Computed values

Within GFN1-xTB (tight binding), monoclinic NbWS<sub>4</sub> [Cm] ([001] axis strained uniaxially by +1.6%) is found to have a mean atomic volume of 16.5 A^3/atom. Within PET-MAD-S 1.6 (machine-learned potential), monoclinic ordered Sc<sub>0.5</sub>Ga<sub>0.5</sub>N [C2/m] ((001) biaxial strain, ε = +2%) is found to have a mean atomic volume of 10.7 A^3/atom.